Computed values

Compound & Space group & Case & Theory & Remark & Result \\
\hline
BaYGe2 & Cmcm & - & HSE & - & calculated band gap 0.00 eV \\
InAlPAs & P3m1 & -3% uniaxial strain along [1-100] & GFN1-xTB (tight binding) & - & volume 23.1 Å³ per atom \\
AlGa3Si4O14 & P1 & - & SevenNet-0 (machine-learned potential) & - & lowest optical phonon at the zone centre (negative if imaginary) 115.4 cm⁻¹ \\
Sn$_{2}$YLaSb$_{2}$O$_{12}$ & No. 157 & - & r²SCAN & - & volume 13.9 Å³ per atom \\
C$_{7}$Cl$_{5}$N & No. 7 & - & r²SCAN+D3(BJ) & - & formation energy 0.07 eV per atom \\
PtZnLa$_{2}$O$_{6}$ & No. 12 & - & r²SCAN & doubtful & mean electron effective mass 1.29 electron masses \\
W$_{2}$NbTaSi$_{4}$C$_{8}$ & No. 8 & - & PET-OMAD-S (machine-learned potential) & without LO-TO splitting & highest zone-center phonon frequency 778 cm⁻¹ \\
MgSc2CSn & P4/mmm & - & BLYP & - & elastic constant C33 159.4 GPa; elastic constant C44 70.46 GPa; Poisson's ratio (Hill average) 0.179; longitudinal speed of sound in a polycrystal 6.466 km/s; transverse speed of sound in a polycrystal 4.042 km/s; elastic Debye temperature 497.3 K \\